crystal	system	theory	remark	result
isolated neutral Sn–W atom pair	most stable electronic state found within the spin-unrestricted approach	scalar-relativistic LDA	unlike r2SCAN's	net number of unpaired spins (1.2 Å apart) 0.00; net number of unpaired spins (1.6 Å apart) 2; net number of unpaired spins (2.2 Å apart) 2
an isolated pair of neutral Cu and Y atoms	lowest electronic state found, spin-unrestricted	scalar-relativistic MP2	unlike r2SCAN's	net number of unpaired spins (1.8 Å apart) 0.00; net number of unpaired spins (2 Å apart) 0.00
an isolated pair of neutral Cr and Bi atoms	lowest electronic state found, spin-unrestricted	scalar-relativistic r²SCAN	-	net number of unpaired spins (1.5 Å apart) 5; net number of unpaired spins (1.6 Å apart) 5
isolated neutral Sn–Au atom pair	most stable electronic state found within the spin-unrestricted approach	scalar-relativistic LDA	unlike r2SCAN's	net number of unpaired spins (0.6 Å apart) 3; net number of unpaired spins (1.4 Å apart) 1
isolated neutral P–Ru atom pair	most stable electronic state found within the spin-unrestricted approach	scalar-relativistic LDA	unlike r2SCAN's	net number of unpaired spins (0.4 Å apart) 1; net number of unpaired spins (0.6 Å apart) 1; net number of unpaired spins (0.7 Å apart) 1; net number of unpaired spins (0.9 Å apart) 1; net number of unpaired spins (2 Å apart) 1
isolated neutral Ta–W atom pair	most stable electronic state found within the spin-unrestricted approach	scalar-relativistic ωB97M-V	unlike r2SCAN's	net number of unpaired spins (0.45 Å apart) 3; net number of unpaired spins (0.5 Å apart) 3; net number of unpaired spins (2 Å apart) 3
isolated neutral Te–La atom pair	most stable electronic state found within the spin-unrestricted approach	scalar-relativistic LDA	unlike r2SCAN's	net number of unpaired spins (1.3 Å apart) 1; net number of unpaired spins (1.8 Å apart) 1
an isolated pair of neutral Ne and Fe atoms	lowest electronic state found, spin-unrestricted	scalar-relativistic r²SCAN	spin-contaminated, so the true ground state's may differ	net number of unpaired spins (0.35 Å apart) 2
an isolated pair of neutral Sr and Te atoms	lowest electronic state found, spin-unrestricted	scalar-relativistic PBE0	unlike r2SCAN's	net number of unpaired spins (0.45 Å apart) 2
isolated neutral B–Te atom pair	most stable electronic state found within the spin-unrestricted approach	scalar-relativistic r²SCAN	-	net number of unpaired spins (0.15 Å apart) 1; net number of unpaired spins (0.2 Å apart) 1; net number of unpaired spins (0.25 Å apart) 1; net number of unpaired spins (0.3 Å apart) 1; net number of unpaired spins (0.35 Å apart) 1; net number of unpaired spins (0.4 Å apart) 1
an isolated pair of neutral Y and I atoms	lowest electronic state found, spin-unrestricted	scalar-relativistic PBE0	unlike r2SCAN's	net number of unpaired spins (1.5 Å apart) 2; net number of unpaired spins (1.6 Å apart) 0.00
an isolated pair of neutral Sn and Ta atoms	lowest electronic state found, spin-unrestricted	scalar-relativistic MP2	less sure, as one determinant describes the pair poorly; unlike r2SCAN's	net number of unpaired spins (1.6 Å apart) 1
neutral Ar atom interacting with a second neutral Ar atom in vacuum	most stable electronic state found within the spin-unrestricted approach	scalar-relativistic MP2	unlike r2SCAN's	net number of unpaired spins (1.4 Å apart) 0.00
isolated neutral Si–Ni atom pair	most stable electronic state found within the spin-unrestricted approach	scalar-relativistic LDA	unlike r2SCAN's	net number of unpaired spins (1.3 Å apart) 0.00
an isolated pair of neutral Se and Hg atoms	lowest electronic state found, spin-unrestricted	scalar-relativistic CCSD(T)	unlike r2SCAN's	net number of unpaired spins (0.6 Å apart) 2; net number of unpaired spins (2.4 Å apart) 0.00
isolated neutral Ga–Ta atom pair	most stable electronic state found within the spin-unrestricted approach	scalar-relativistic Hartree-Fock	unlike r2SCAN's	net number of unpaired spins (1.1 Å apart) 4; net number of unpaired spins (1.2 Å apart) 4; net number of unpaired spins (1.8 Å apart) 6; net number of unpaired spins (2 Å apart) 6; net number of unpaired spins (2.4 Å apart) 6
neutral Zn atom interacting with a second neutral Zn atom in vacuum	most stable electronic state found within the spin-unrestricted approach	scalar-relativistic PBE0	unlike r2SCAN's	net number of unpaired spins (0.45 Å apart) 0.00; net number of unpaired spins (1.4 Å apart) 0.00
isolated neutral Zr–Cd atom pair	most stable electronic state found within the spin-unrestricted approach	scalar-relativistic r²SCAN	-	net number of unpaired spins (1.3 Å apart) 4; net number of unpaired spins (1.4 Å apart) 4; net number of unpaired spins (1.5 Å apart) 4; net number of unpaired spins (1.6 Å apart) 4; net number of unpaired spins (1.8 Å apart) 4; net number of unpaired spins (2 Å apart) 4
isolated neutral Y–Xe atom pair	most stable electronic state found within the spin-unrestricted approach	scalar-relativistic r²SCAN	spin-contaminated, so the true ground state's may differ	net number of unpaired spins (2.2 Å apart) 1; net number of unpaired spins (2.4 Å apart) 1; net number of unpaired spins (2.6 Å apart) 1; net number of unpaired spins (2.8 Å apart) 1; net number of unpaired spins (3 Å apart) 1; net number of unpaired spins (3.25 Å apart) 1
isolated neutral Be–Ca atom pair	most stable electronic state found within the spin-unrestricted approach	scalar-relativistic r²SCAN	-	net number of unpaired spins (0.7 Å apart) 2; net number of unpaired spins (0.8 Å apart) 2; net number of unpaired spins (0.9 Å apart) 2; net number of unpaired spins (1 Å apart) 2; net number of unpaired spins (1.1 Å apart) 2; net number of unpaired spins (1.2 Å apart) 2
isolated neutral Ag–Sb atom pair	most stable electronic state found within the spin-unrestricted approach	scalar-relativistic r²SCAN	-	net number of unpaired spins (1.5 Å apart) 2; net number of unpaired spins (1.6 Å apart) 2; net number of unpaired spins (1.8 Å apart) 2; net number of unpaired spins (2 Å apart) 2; net number of unpaired spins (2.2 Å apart) 2; net number of unpaired spins (2.4 Å apart) 2
isolated neutral Rb–Y atom pair	most stable electronic state found within the spin-unrestricted approach	scalar-relativistic PBE0	unlike r2SCAN's	net number of unpaired spins (0.3 Å apart) 2; net number of unpaired spins (1.2 Å apart) 2; net number of unpaired spins (1.3 Å apart) 2; net number of unpaired spins (1.4 Å apart) 2; net number of unpaired spins (1.5 Å apart) 2
isolated neutral Sr–Bi atom pair	most stable electronic state found within the spin-unrestricted approach	scalar-relativistic r²SCAN	-	net number of unpaired spins (1.5 Å apart) 1; net number of unpaired spins (1.6 Å apart) 1; net number of unpaired spins (1.8 Å apart) 1; net number of unpaired spins (2 Å apart) 1; net number of unpaired spins (2.2 Å apart) 1; net number of unpaired spins (2.4 Å apart) 1
isolated neutral Sc–Re atom pair	most stable electronic state found within the spin-unrestricted approach	scalar-relativistic MP2	less sure, as one determinant describes the pair poorly; unlike r2SCAN's	net number of unpaired spins (1.8 Å apart) 0.00
isolated neutral Cu–Os atom pair	most stable electronic state found within the spin-unrestricted approach	scalar-relativistic ωB97M-V	unlike r2SCAN's	net number of unpaired spins (1.5 Å apart) 1
isolated neutral Mg–Lu atom pair	most stable electronic state found within the spin-unrestricted approach	scalar-relativistic PBE0	unlike r2SCAN's	net number of unpaired spins (2 Å apart) 3; net number of unpaired spins (2.2 Å apart) 3
isolated neutral N–Te atom pair	most stable electronic state found within the spin-unrestricted approach	scalar-relativistic r²SCAN	-	net number of unpaired spins (1 Å apart) 3; net number of unpaired spins (1.1 Å apart) 1; net number of unpaired spins (1.2 Å apart) 1; net number of unpaired spins (1.3 Å apart) 1; net number of unpaired spins (1.4 Å apart) 1; net number of unpaired spins (1.5 Å apart) 1
isolated neutral Br–Cs atom pair	most stable electronic state found within the spin-unrestricted approach	scalar-relativistic r²SCAN	-	net number of unpaired spins (2.4 Å apart) 0.00; net number of unpaired spins (2.6 Å apart) 0.00
isolated neutral Mg–W atom pair	most stable electronic state found within the spin-unrestricted approach	scalar-relativistic MP2	unlike r2SCAN's	net number of unpaired spins (1.1 Å apart) 4
isolated neutral Li–Ni atom pair	most stable electronic state found within the spin-unrestricted approach	scalar-relativistic r²SCAN	-	net number of unpaired spins (1.3 Å apart) 1; net number of unpaired spins (1.4 Å apart) 1; net number of unpaired spins (1.5 Å apart) 1; net number of unpaired spins (1.6 Å apart) 1; net number of unpaired spins (1.8 Å apart) 1
isolated neutral Cr–Mo atom pair	most stable electronic state found within the spin-unrestricted approach	scalar-relativistic PBE0	unlike r2SCAN's	net number of unpaired spins (0.5 Å apart) 2
isolated neutral Co–As atom pair	most stable electronic state found within the spin-unrestricted approach	scalar-relativistic r²SCAN	spin-contaminated, so the true ground state's may differ	net number of unpaired spins (1 Å apart) 2; net number of unpaired spins (1.8 Å apart) 2